crystal; case; method; remark; Mo 3d5/2 binding energy (referenced to the Fermi level, calibrated to one measured line) [eV]; Mo 3d5/2 BE shift from the substrate signal [eV]; Mo 3d5/2 core-level shift excluding final-state screening, relative to the same line of the substrate [eV]; final-state term of ΔE_B(Mo 3d5/2) relative to the substrate peak [eV]
bare Mo(110); "surface Mo atom (bonded to 10 Mo, and to 2 Cl of the adsorbate; 0.1 Å above the adsorbate-free surface's top heavy atom) beside the adsorbed product of the step MoCl4* → MoCl3* + Cl* (earlier: MoCl5 dissociates at its bond to Cl), coverage 0.89 per nm²"; r2SCAN ΔSCF on r2SCAN+rVV10 geometries; "its lab check passed, but had no case like this; the product may have lower forms"; 227.85; -0.04; 0.18; -0.22